[PBEsol on rescaled r²SCAN geometries] cubic zirconium nitride (Fm-3m), B trapped at a vacancy of N, B next to 6 Zr (remark: not checked against measurements): interstitial B–vacancy binding energy without zero-point correction (positive = attractive) = 4.61 eV, energy released when the vacancy captures an interstitial B atom (positive if exothermic, with r²SCAN zero-point correction) = 4.62 eV